Simulation summary

Q: What does r2SCAN+rVV10 + SOC give for Hf substituting for N in free-standing single-layer h-BN (remark: the conduction band edge is a weakly bound state; such values missed their lab check)?
A: The (2+/1+) thermodynamic transition level below the conduction band edge is 6.76 eV.

Task: estimate the PBE0-D3(BJ) on a saddle from the learned potential OrbMol-v2 result for the gas-phase oxidative addition of Cl2 to MoCl4 to form MoCl6 (remark: not checked against measurements; DFT didn't confirm this saddle).
Answer: singlet transition-state energy without ZPE relative to the free reactants 53.8 kJ/mol

Q: What does PBEsol on r2SCAN geometries give for an In atom occupying a Ti lattice site (In_Ti) in TiTaN2 [I4_1/amd] (chemically ordered alloy) (remark: not checked against measurements)?
A: The In impurity formation energy, referenced to bulk In and bulk Ti is 5.99 eV.

Task: estimate the GGA-PBEsol result for the band of the antisymmetric deformation of CH3 bonded to N (8 modes per cell) at the reacting site after the step O-SiMe3* + SiH(NMe2)3 → O-SiH(NMe2)2* + SiMe3(NMe2) (earlier: SiMe3(NMe2) binds at O-H and loses NMe2 as HNMe2) on hydroxylated (101) face of α-cristobalite SiO2 with 4.9 OH nm⁻² present as single silanols (1.6 nm² surface cell) (remark: such values missed their lab check in r2SCAN+rVV10; the product may have lower forms).
Answer: ω_harm (intensity-weighted mean) 1428 cm^-1